We ran r²SCAN+rVV10 on a freestanding (101)-oriented tetragonal ZrO₂ (P42/nmc) thin film with a thickness of 6 cation layers (Be one cation layer below the outermost, 1 Be-for-Zr substitution and 1 missing O per 45 Å² cell, nothing adsorbed, axes of the 3.6 × 3.6 × 5.2 Å cell) (remark: not checked against measurements; the doped film is only metastable; the k-mesh can miss a band edge) and found that its ionisation potential of the dopant-side surface is 6.24 eV, its ionisation potential of the surface furthest from the dopants is 7.15 eV, its dopant-side electron affinity is 2.00 eV, its EA (far face) is 2.92 eV and its calculated VBM–CBM gap (counting any surface states) is 4.24 eV.
When a free-standing (010) film of 2 cation layers cut from polar orthorhombic (Pca21) Hf0.5Zr0.5O2 (polar axis c, Hf and Zr in alternate planes, in-plane lattice relaxed, with areas as cut, bare) is calculated with HSE06 on r²SCAN+rVV10 geometries (remark: not checked against measurements; the film left that phase as it relaxed, and what it became depends on the search; the k-mesh can miss a band edge), the ionization energy averaged over both surfaces is 9.43 eV, the mean electron affinity of the two faces is 2.96 eV and the calculated VBM–CBM gap (counting any surface states) is 6.47 eV.
We ran r²SCAN+rVV10 on a freestanding (101)-oriented tetragonal Hf₀.₅Zr₀.₅O₂ (P42/nmc) thin film with a thickness of 6 cation layers (indexed on a 3.6 × 3.6 × 5.2 Å cell, Hf and Zr in alternate planes, 1×2 cell, bare, doped with 2 Y for Hf and 1 O vacancy per 90 Å² cell, dopants in the outermost cation layer at the face with the lower vacuum level before doping) (remark: not checked against measurements; the doped film is only metastable; the k-mesh can miss a band edge) and found that its IE on the side of the slab with the higher vacuum level before doping is 7.30 eV, its IP at the lower-vacuum-level face (pre-doping) is 6.89 eV, its EA of the face with the higher vacuum level before doping is 2.71 eV, its electron affinity on the side that had the lower vacuum level in the undoped film is 2.30 eV and its calculated VBM–CBM gap (counting any surface states) is 4.59 eV.
We ran one-shot HSE06 on r²SCAN+rVV10 orbitals and geometries on a free-standing (101) film of 6 cation layers cut from anatase (I41/amd) TiO2 (2×1 cell, bare, doped with 2 Sc for Ti and 1 O vacancy per 39 Å² cell, dopants in the outermost cation layer) (remark: not checked against measurements; the k-mesh can miss a band edge) and found that its ionisation potential of the dopant-side surface is 7.72 eV and its ionisation potential of the surface furthest from the dopants is 8.37 eV.
We ran r²SCAN+rVV10 on a substrate-free ZrO₂ film 6 cation layers thick, cut parallel to the (001) plane of the monoclinic P21/c crystal (unpassivated slab, 2×1 in-plane supercell, 1 Ce in place of Zr per 54 Å², dopants in the second cation plane) (remark: not checked against measurements; the k-mesh can miss a band edge) and found that its ionisation potential of the dopant-side surface is 8.14 eV, its ionisation potential of the surface furthest from the dopants is 8.06 eV, its dopant-side electron affinity is 6.15 eV, its EA (far face) is 6.07 eV and its calculated VBM–CBM gap (counting any surface states) is 1.99 eV.
We ran r²SCAN+rVV10 on a substrate-free HfO₂ film 6 cation layers thick, cut parallel to the (1̄11) plane of the monoclinic P21/c crystal ((2×1) slab cell, clean, 2 Y-for-Hf substitution and 1 V_O per 87 Å² surface unit cell, dopants in the surface cation plane) (remark: not checked against measurements; the k-mesh can miss a band edge) and found that its ionisation potential of the dopant-side surface is 6.31 eV, its ionisation potential of the surface furthest from the dopants is 6.85 eV, its dopant-side electron affinity is 2.12 eV, its EA (far face) is 2.66 eV and its calculated VBM–CBM gap (counting any surface states) is 4.19 eV.
We ran one-shot HSE06 on r²SCAN+rVV10 orbitals and geometries on a substrate-free ZrO₂ film 6 cation layers thick, cut parallel to the (001) plane of the monoclinic P21/c crystal (unpassivated slab, 2×1 in-plane supercell, 1 Ba in place of Zr and 1 missing O per 54 Å², dopants in the second cation plane) (remark: not checked against measurements; includes a lasting rearrangement of the host; the k-mesh can miss a band edge) and found that its ionisation potential of the dopant-side surface is 8.35 eV, its ionisation potential of the surface furthest from the dopants is 8.86 eV, its dopant-side electron affinity is 2.85 eV, its EA (far face) is 3.36 eV and its calculated VBM–CBM gap (counting any surface states) is 5.50 eV.
We ran one-shot HSE06 on r²SCAN+rVV10 orbitals and geometries on a substrate-free ZrO₂ film 6 cation layers thick, cut parallel to the (1̄11) plane of the monoclinic P21/c crystal (with 2 H2O taken up on each face, doped with 1 Ti for Zr per 44 Å² cell, dopants in the second cation layer) (remark: not checked against measurements; sensitive to the arrangement of H; the k-mesh can miss a band edge) and found that its ionisation potential of the dopant-side surface is 7.44 eV, its ionisation potential of the surface furthest from the dopants is 7.25 eV, its dopant-side electron affinity is 2.31 eV, its EA (far face) is 2.12 eV and its calculated VBM–CBM gap (counting any surface states) is 5.13 eV.
When a substrate-free ZrO₂ film 6 cation layers thick, cut parallel to the (111) plane of the monoclinic P21/c crystal (bare, La_Zr and H_i co-doping, 1 and 1 per 49 Å² cell, dopants in the first cation layer at the surface) is calculated with one-shot HSE06 on r²SCAN+rVV10 orbitals and geometries (remark: not checked against measurements; the k-mesh can miss a band edge), the ionisation potential of the dopant-side surface is 6.89 eV, the ionisation potential of the surface furthest from the dopants is 7.86 eV, the dopant-side electron affinity is 1.49 eV, the EA (far face) is 2.47 eV and the calculated VBM–CBM gap (counting any surface states) is 5.39 eV.
We ran r²SCAN+rVV10 on a freestanding rutile-type TiO₂ (P42/mnm) nanosheet with (110) faces and a thickness of 6 cation layers (2×1, no adsorbates, 2 In_Ti + 1 V_O / 38 Å², dopants mid-film) (remark: not checked against measurements; the k-mesh can miss a band edge) and found that its surface ionization potential on the side where the vacuum level lies higher is 7.68 eV, its lower of the two faces' vacuum levels minus the valence band edge energy is 7.44 eV, its electron affinity Eea of the termination with the higher vacuum energy is 5.54 eV, its electron affinity χ at the face with the lower vacuum level is 5.30 eV and its calculated VBM–CBM gap (counting any surface states) is 2.15 eV.
When a freestanding rutile-type GeO₂ (P42/mnm) nanosheet with (110) faces and a thickness of 6 cation layers (clean surface, 2×1 supercell) is calculated with one-shot HSE06 on r²SCAN+rVV10 orbitals and geometries (remark: not checked against measurements; the k-mesh can miss a band edge), the ionization energy averaged over both surfaces is 9.08 eV, the mean electron affinity of the two faces is 5.74 eV and the calculated VBM–CBM gap (counting any surface states) is 3.34 eV.
When a substrate-free ZrO₂ film with a thickness of 6 cation layers, cut parallel to the (010) plane of the polar Pca21 crystal (polar axis c, 2×1 cell, bare, 2 Al for Zr and 1 O vacancy per 54 Å² cell, dopants in the middle layers) is calculated with one-shot HSE06 on r²SCAN+rVV10 orbitals and geometries (remark: not checked against measurements; the doped film is only metastable; the k-mesh can miss a band edge), the surface ionization potential on the side where the vacuum level lies higher is 8.84 eV, the lower of the two faces' vacuum levels minus the valence band edge energy is 8.80 eV, the electron affinity Eea of the termination with the higher vacuum energy is 3.90 eV, the electron affinity χ at the face with the lower vacuum level is 3.86 eV and the calculated VBM–CBM gap (counting any surface states) is 4.94 eV.
When a substrate-free ZrO₂ film 6 cation layers thick, cut parallel to the (1̄11) plane of the monoclinic P21/c crystal (2 H₂O per face per 44 Å² cell, 2 Y_Zr and 1 O vacancy, surface-layer dopants) is calculated with r²SCAN+rVV10 (remark: not checked against measurements; sensitive to the arrangement of H; the k-mesh can miss a band edge), the ionisation potential of the dopant-side surface is 5.19 eV, the ionisation potential of the surface furthest from the dopants is 6.64 eV, the dopant-side electron affinity is 0.97 eV, the EA (far face) is 2.42 eV and the calculated VBM–CBM gap (counting any surface states) is 4.22 eV.
We ran one-shot HSE06 on r²SCAN+rVV10 orbitals and geometries on a free-standing (-111) film of 6 cation layers cut from monoclinic (P21/c) ZrO2 (bare, doped with 2 Nd for Zr and 1 O vacancy per 44 Å² cell, dopants in the second cation layer) (remark: not checked against measurements; includes a move of the O vacancy to the surface; the k-mesh can miss a band edge; 4f levels left out) and found that its ionisation potential of the dopant-side surface is 7.42 eV, its ionisation potential of the surface furthest from the dopants is 7.58 eV, its dopant-side electron affinity is 2.22 eV, its EA (far face) is 2.38 eV and its calculated VBM–CBM gap (counting any surface states) is 5.20 eV.
We ran r²SCAN+rVV10 on a Pbcn HfO₂ (011) slab in vacuum (8 cation layers) (indices for (a, b, c) = (4.9, 5.7, 5.2) Å, 2 H₂O(ads) per 38 Å² on each side) (remark: not checked against measurements; sensitive to the arrangement of H; the k-mesh can miss a band edge) and found that its surface ionization potential on the side where the vacuum level lies higher is 7.52 eV, its lower of the two faces' vacuum levels minus the valence band edge energy is 7.48 eV, its electron affinity Eea of the termination with the higher vacuum energy is 2.14 eV, its electron affinity χ at the face with the lower vacuum level is 2.10 eV and its calculated VBM–CBM gap (counting any surface states) is 5.38 eV.
When a freestanding (101)-oriented tetragonal Hf₀.₅Zr₀.₅O₂ (P42/nmc) thin film with a thickness of 6 cation layers (indexed on a 3.6 × 3.6 × 5.2 Å cell, Hf and Zr in alternate planes, with 2 H2O taken up on each face, doped with 1 Sr for Hf and 1 O vacancy per 45 Å² cell, dopants in the outermost cation layer at the face with the higher vacuum level before doping) is calculated with r²SCAN+rVV10 (remark: not checked against measurements; sensitive to the arrangement of H; the k-mesh can miss a band edge), the IE on the side of the slab with the higher vacuum level before doping is 5.52 eV, the IP at the lower-vacuum-level face (pre-doping) is 6.90 eV, the EA of the face with the higher vacuum level before doping is 0.87 eV, the electron affinity on the side that had the lower vacuum level in the undoped film is 2.25 eV and the calculated VBM–CBM gap (counting any surface states) is 4.65 eV.